Simulation summary

With GGA-PBEsol, we obtain for Li_{Zn} in HfIr₂Zn in Fm-3m, cubic (site fraction 1/8) a substitution energy E_sub of 0.17 eV.
Calculations on a sheet of TiSnPtS6 in R3 (1 layer) with HSEsol (remark: doubtful) yield a valence band maximum below the vacuum level of 7.09 eV.
With HSE06 hybrid DFT, we obtain for Cu₄Mg₂S₂SbSi₂Te₅ in P1, triclinic (two dopants in close proximity) (remark: doubtful: it includes the strain energy of another functional's geometry) a defect–defect interaction energy (negative if attractive) of -0.747 eV.
With r2SCAN meta-GGA, we obtain for Ba4Ag4ZnCoO4Se4 in Cmmm a maximum local spin moment of 2.534 Bohr magnetons.
With GGA-PBEsol, we obtain for Al2SiTe in I-42d a theoretical E_g of 0.92 eV.
With HISS, we obtain for Zr_{Ca} in CaCo₄P₂ in P4₂/mnm, tetragonal (site fraction 1/4) (remark: doubtful: this method may have relaxed the cell to another structure than the given one) an electronic DOS in a window of about ±0.4 eV centered on the Fermi energy of 0.324 states/eV per atom.
With HISS, we obtain for the (11-20) facet of C₂GaGeSc₄ in P-6m2, hexagonal (8.2 Å thick film) (remark: doubtful: it includes the strain energy of another functional's geometry) a specific surface energy of 1.56 J/m².
With MS0, we obtain for Ga₂Rh₂Y in Cmme, orthorhombic an electronic DOS in a window of about ±0.4 eV centered on the Fermi energy of 0.471 states/eV per atom.
Calculations on polonium in R-3m, rhombohedral with GGA-PBEsol yield an a-axis length of 4.773 Å and a lattice constant c of 5.414 Å. Measurements on it find a = 5.093, c = 4.927 Å (β (A10)).
Calculations on Sb substituting for Se (site 2 of 2) in W3Se2Te4 in P3m1 (1 in 8) with rVV10 yield a substitution energy E_sub of 1.72 eV.
Calculations on Zn2In3 in P63/mmc with r2SCAN meta-GGA yield an electronic DOS in a window of about ±0.4 eV centered on the Fermi energy of 0.352 states/eV per atom.
With r2SCAN meta-GGA, we obtain for O_{S} in CdCu₂GeS₂Te₂ in Fmm2, orthorhombic (site fraction 1/8) a substitution energy E_sub of -0.49 eV.
Calculations on Sb_{P} (5-fold site) in CuIr₄La₂P₃ in P-4m2, tetragonal (site fraction 1/9) with GGA-PBEsol yield a substitution energy E_sub of 1.30 eV.
Calculations on the (11-20) facet of GaRhSr₂ in R3m, rhombohedral (6.4 Å thick film) with r2SCAN meta-GGA yield an average nearest-neighbor distance ⟨d_NN⟩ of 2.760 Å, a z_max − z_min of the slab's atomic positions of 4.396 Å and a shortest nearest-neighbor distance of 2.363 Å.
With rev-vdW-DF2, we obtain for Ir2I5Br in Cm an enthalpy of formation of -0.41 eV per atom.
With r2SCAN meta-GGA, we obtain for the (110) surface of La6CN2 in P-1 (9.3 Å film) (remark: doubtful: the cells may differ in a second way, such as a distortion that only some of them made, so their differences needn't come from the stated change) a workfunction of 2.61 eV.